orthorhombic perovskite YScO3 | an optimally tuned hybrid (PBE-based, with a spin-orbit correction) | offset of the lowest direct gap above the band gap, calculated with the optimally tuned hybrid 0.00 eV
rhombohedral AgCdF3 [R3c, No. 161] | r2SCAN+rVV10 | computed E_g 1.57 eV
rhombohedral Y9Ga5S21 [R3, No. 146] | DFT-HSE06 | net magnetization 0.00 Bohr magnetons per atom
ZrAsTe [Immm] | G₀W₀@HSE06 with spin-orbit coupling | E_inv (G0W0, negative for inverted bands) -1.82 eV | classification margin from one-shot GW 1.81 eV
monoclinic Ra5CrN5 [C2/m, No. 12] | r2SCAN+rVV10 | modulus of rigidity 17 GPa | Young modulus 43 GPa
monoclinic Cu2MgIn2S5 [Cm, No. 8] | DFT-HSE06 | volume per atom 21.8 A^3/atom
Ag2CuSbS4 [I-42m], temperature: 300 | DFT-HSE06 | lattice thermal conductivity along the most conductive direction at 300 K from the Boltzmann transport equation with HSE06 1.12 W/m·K | direction-averaged LTC in the isotopically pure limit at 300 K (phonon BTE at the HSE06 level) 1.07 W/m·K | fractional four-phonon scattering rate Γ_4/Γ_tot of heat-carrying phonons at 300 K from the HSE06 Boltzmann transport equation (BTE) 32.0 % | phonon mean free path at 50% cumulative lattice thermal conductivity at 300 K (BTE, HSE06) 23.2 nm | a-axis lattice thermal conductivity at 300 K (BTE, HSE06) 1.12 W/m·K | lattice thermal conductivity along the b axis at 300 K from the Boltzmann transport equation with HSE06 1.12 W/m·K
KNaNb2O6 [Pm] | HSEsol | net magnetization 0.00 Bohr magnetons per atom
tetragonal ZnGa2SiAs4 [I-42m, No. 121] | DFT-r2SCAN | volume per atom 22.1 A^3/atom
SmCuSb2 [P4/nmm], gap: HSE06, wavelength: 365, period: 100, width: 30, height: 150 | Meep, on PBEsol | ER of the wire-grid polarizer (WGP) at 365 nm 31.8 dB | wire grid polarizer transmission (365 nm) 68 %
rhombohedral Na2N2F [R-3m, No. 166] | DFT-r2SCAN | formation energy per atom -1.26 eV per atom
orthorhombic NaLiTe [Pnma, No. 62], (0 1 3) surface plane | r2SCAN+rVV10 | surface energy per unit area 0.49 J m-2
orthorhombic TaNb12In3 [Pmmm, No. 47] | DFT-r2SCAN | formation energy per atom -0.07 eV per atom
orthorhombic Y3AsSe2 [Immm, No. 71] | isotropic Eliashberg theory in r2SCAN | r2SCAN superconducting transition temperature from isotropic Eliashberg theory including any spin-orbit correction 0.2 K
orthorhombic Nd2Rh3Al9 [Cmcm, No. 63], (0 1 0) surface plane | DFT-r2SCAN | surface energy per unit area 1.68 J m-2
monoclinic ZnN2H4Te [P21, No. 4] | the Bethe-Salpeter equation for an X-ray absorption spectrum (on r2SCAN's bands) | BSE-calculated cross-section σ at the first peak of the nitrogen K-edge NEXAFS spectrum 3.97 Mb